{"compound": "Pb5SSe3Te", "space_group": "I4mm", "method": "vdW-DF-cx", "formation energy per atom [eV/atom]": -0.59}